DFT results

Calculations on a Zn atom (bonded to 4 O; to 3 O without the defect; 3.20 Å from the defect) at an O vacancy (charge +2; the missing O was bonded to 3 Ga; nearest metals Ga at 2.3 Å, Ga at 2.6 Å, Ga at 2.8 Å, Ga at 2.8 Å and Zn at 2.9 Å) in amorphous phase of In-Ga-Zn-O with 1:3:2 cation stoichiometry with DFT (r2SCAN) (remark: such values missed their lab check; a learned potential made the glass) yield a C_Q (e²qQ/h) of ⁶⁷Zn of 37.6 MHz and a η (EFG) of 0.35. With r²SCAN+rVV10, we obtain for the band of the bend of CH bonded to two C and Ru (mixed with the C-C stretch of CH bonded to two C and Ru; the 4th highest in wavenumber of 6 such; 2 modes per cell) at the reacting site after the step Si-H* + RuCp2 → Si-Ru(C5H5)* + CpH on Si(100)-(2×1) with the dangling bond of each dimer atom saturated by H (1.2 nm² surface cell) (remark: the product may have lower forms) a min. harmonic freq. in the band of 1006 cm⁻¹ and a harmonic vibrational frequency of the band's highest mode of 1013 cm⁻¹. With ωB97X-D3(BJ), we obtain for gaseous Si(OCH3)2(Si(OH)3)(CH2CH2CH3) a dipole moment μ of 1.68 D. With harmonic transition-state theory on rev-vdW-DF2, we obtain for the dissociation of adsorbed CHOH into adsorbed CH and OH on the Si-terminated (112) surface of tetragonal MoSi2 (remark: this method missed its lab check on barriers; the surface itself rearranges) a log₁₀ of the forward rate constant k_f (s⁻¹) at 200 °C of 6.6, a log₁₀ of the forward rate constant k_f (s⁻¹) at 300 °C of 7.7, a log₁₀ of the forward rate constant k_f (s⁻¹) at 400 °C of 8.5 and a log10 of the site-normalized backward rate constant in s⁻¹ at unit coverages, 300 °C of -9.5.